## a CuInP2S6-type monolayer of CuGaP2Se6 in its polar form, the polar form is taken with its dipole pointing up, in an applied vertical field D/ε0, positive upward, atoms held fixed, steps are vacuum above minus below, without the applied field's own drop
GGA-PBEsol results
remark: not checked against measurements
electrostatic potential jump at a displacement field of 2 V/nm: 1433.8 mV